DFT results

[r²SCAN on HSE06 geometries] zincblende GaP, Mg–O defect pair (Mg_{Ga}–O_{P}), charge -1, spin 1/2, about Cs symmetry, nucleus: Ga with 3 P at 2.36 to 2.38 Å, with the most spin (remark: the isotropic part lacks core polarization; in a test radical the isotropic part was over 25% off the all-electron value): ⁶⁹Ga isotropic hyperfine coupling = 1869 MHz, anisotropic part (A∥ − a_iso)/2 of the ⁶⁹Ga hyperfine interaction = 86.7 MHz
[transition-state theory on PBEsol with r²SCAN+rVV10's prefactor] single Ni adatom at a densely packed step edge of Cu(100) (remark: the same calculation in r2SCAN+rVV10 missed its lab check on barriers; the prefactor is assumed, and may be tenfold off): push-out rate per path for descending the step at 25 °C = 3600 s⁻¹, push-out rate per path for descending the step at 100 °C = 240000 s⁻¹, push-out rate per path for descending the step at 250 °C = 2.8e+07 s⁻¹, push-out rate per path for descending the step at 400 °C = 4e+08 s⁻¹
[transition-state theory on r²SCAN+rVV10] amorphous Si₃N₄ surface with 4.3 F/nm² and 4.3 NH/nm², etch step (*N)3SiF + CF4(g) → (*N)2SiF2 + *N(CF3) (CF4 breaking the Si-N back bond), Si center, neighbors before reaction F (1.58 Å), N (1.73 Å), N (1.77 Å) and N (1.80 Å), scission of the 1.73 Å bond, 1.16 nm² cell (remark: this method missed its lab check on barriers; a lower path may exist; a structure isn't fully relaxed; its edge-sharing tetrahedra may be unusually reactive; one patch of a glass that a learned potential made; one site of one small amorphous model; the surface is metastable, as it has a lower form): log10 of the reaction rate per free site in s⁻¹ from the gas phase at 1 Torr and 25 °C = -54.5, log10 of the reaction rate per free site in s⁻¹ from the gas phase at 1 Torr and 250 °C = -30.1, log10 of the reaction rate per free site in s⁻¹ from the gas phase at 1 Torr and 600 °C = -16.9, log10 k (k in s⁻¹, reaction from the adsorbed state, 25 °C) = -48.9, log10 k (k in s⁻¹, reaction from the adsorbed state, 250 °C) = -22.8, log10 k (k in s⁻¹, reaction from the adsorbed state, 600 °C) = -8.9
[r²SCAN on HSE06 geometries] Si-I, Se–H defect pair (Se_{Si}–Hᵢ), charge 0, spin 1/2, about C3v symmetry, nucleus: Si with 3 Si at 2.34 to 2.35 Å and 1 Se at 2.45 Å, with the most spin, mean of 3 alike (remark: the cell is far too small for this state): Voronoi atomic spin population ρ = 0.083 electrons
[r²SCAN+rVV10] hydrogen-free a-SiOC containing 9 at.% carbon (Si₄₂C₁₀O₆₄ cell), reaction Si-C + HBr → Si-Br + H-C of one molecule with one Si-C bond, one representative site: d(Si–C) = 1.89 Å, attacked Si neighbors 3 O + 1 C, leaving C neighbors 4 Si, ∠Si–C–Si = 107°, 114°, 117° from this bond (remark: this method missed its lab check on reaction energies; the glass is a bond-switching model; the molecule splits at another bond first): ΔrG at 25 °C and gas partial pressures of 1 bar each = 2.95 eV, ΔrG at 400 °C and gas partial pressures of 1 bar each = 3.58 eV, ΔrG at 900 °C and gas partial pressures of 1 bar each = 4.39 eV
[r²SCAN on HSE06 geometries] α-quartz SiO₂ [P3₂21], S–Sn defect pair (S_{O}–Sn_{Si}), charge +1, spin 1/2, about C1 symmetry, nucleus: O with 2 Si at 1.62 to 1.63 Å, 3.02 Å from the atom with the most spin: eQV_zz/h at the ¹⁷O nucleus = -4.97 MHz, Voronoi atomic spin population ρ = 0.042 electrons
[r²SCAN+rVV10] clean Mo(110), C atom (bonded to H and 2 C, and to 2 Mo of the surface; one of 3 alike) of intact adsorbed HfCp(NMe2)3, surface coverage 0.89 nm⁻² (remark: partly dissociated, with a bond stretched by over 18%): d(C–H) = 1.09 Å, min. C-C bond distance = 1.48 Å, maximum C–C bond length = 1.51 Å, minimum adsorbate–substrate bond length d(C–Mo) = 2.30 Å, length of the longest bond from carbon to surface molybdenum = 2.54 Å, height relative to the topmost heavy atom of the surface before adsorption = 2.0 Å
[DD-PBE0 on HSE06 geometries] alpha-GaN, Rh at an interstitial site (Rhᵢ), charge 0, spin 1/2, about C1 symmetry, nucleus: Ga with 3 N at 1.87 to 2.23 Å and 1 Rh at 2.21 Å, 2.21 Å from the atom with the most spin (remark: the isotropic part lacks core polarization): ⁶⁹Ga isotropic hyperfine coupling = 59.7 MHz, anisotropic part (A∥ − a_iso)/2 of the ⁶⁹Ga hyperfine interaction = 4.35 MHz
[RPBE//rev-vdW-DF2] adsorbed CHOH on Rh(111) bearing 1.3 preadsorbed 1,1,1,5,5,5-hexafluoroacetylacetonate (hfac) groups per nm², 1.57 nm² cell, hfac: hexafluoroacetylacetonate (remark: the same calculation in rev-vdW-DF2 missed its lab check on clean surfaces; the clean surface's cell may differ in width): adsorption energy relative to that on the clean surface (positive = destabilized) = 0.03 eV
[DD-PBE0 on r²SCAN geometries] rhodium interstitial in amorphous Zr₂Al₂O₇, averaged over cells with only the lowest-energy site of each counted (remark: not checked against measurements; a learned potential made the glass): charge-state transition level (3+/2+) referenced to the VBM = 2.45 eV, charge-state transition level (2+/+) referenced to the VBM = 2.91 eV, charge-state transition level (+/-) referenced to the VBM = 4.24 eV
[HSE] rutile (TiO₂), substitutional vanadium on the Ti site, charge -1, spin 1, about D2h symmetry, nucleus: V with 6 O at 2.00 to 2.01 Å, part of the defect and with the most spin: Voronoi atomic spin population ρ = 1.805 electrons, local s-channel spin population (PAW-sphere projection) = 0.011 electrons, Np↑ − Np↓ in the atom's PAW sphere = 0.013 electrons, atomic d spin population ρd (PAW sphere) = 1.779 electrons
[LDA on r²SCAN+rVV10 geometries] free-standing wurtzite (P6_3mc) AlN(0001) slab with 7 cation layers, 2×2 cell, 3 OH⁻ on the positive face and 3 H⁺ on the negative face, 1 La substituting Al per 33 Å² cell, dopants in the outermost cation layer of the negative face (remark: not checked against measurements; includes a lasting rearrangement of the host; sensitive to the arrangement of H): E_vac offset change vs. undoped film (P+ face minus P− face) = 1.67 eV
[r²SCAN] wurtzite AlN [P6₃mc], Y–vacancy defect pair (Y_{Al}–V_{N}), charge +3, atom: Al with 4 N at 1.83 to 2.10 Å and 3 Al at 2.60 Å, 2.7 Å from the defect: ground-state Bader charge of Al = 2.37 e, change in Al Bader charge relative to the perfect crystal = -0.03 e
[optB86b-vdW on r²SCAN geometries] Ni₂Al₃ [P3̄m1], vacancy-assisted Co migration, Ni-site species + V_Ni pair, chemical-potential range cut off by elemental precipitation or spontaneous vacancies, stability against other compounds not imposed (remark: the same calculation in r2SCAN missed its lab check; diffusion in real samples may be far faster): Ea for diffusion, equilibrium cv, Ni-rich = 4.64 eV, Ea for diffusion, equilibrium cv, Al-rich = 3.09 eV
[HSE06 ΔSCF on r²SCAN+rVV10 geometries] hydroxylated cubic bixbyite In₂O₃(111) (3.4 bridging OH/nm²), Cl atom (in Cl3Hf; bonded to Hf; accepting an H bond from O; one of 2 alike) of reacted HfCl4 (split into Cl3Hf (on In and O) and Cl (on In)), surface coverage 0.56 nm⁻² (remark: its lab check passed, but had no case like this; other products may be lower): BE(Cl 2p3/2) relative to E_vac of the surface prior to adsorption (single-line experimental calibration) = 202.67 eV
[HSE] alpha-quartz GeO₂, Hf–N defect pair (Hf_{Ge}–N_{O}), charge +1, spin 1, about C1 symmetry, nucleus: O with 1 Ge at 1.74 Å and 1 Hf at 1.92 Å, 2.76 Å from the atom with the most spin: isotropic hyperfine interaction with the oxygen-17 nucleus = -6.14 MHz, uniaxial hyperfine constant b of the oxygen-17 nucleus (A∥ = a + 2b) = -3.27 MHz, eQV_zz/h at the ¹⁷O nucleus = -4.89 MHz, EFG asymmetry (Vxx − Vyy)/Vzz = 0.12, Voronoi atomic spin population ρ = 0.037 electrons, local s-channel spin population (PAW-sphere projection) = 0.002 electrons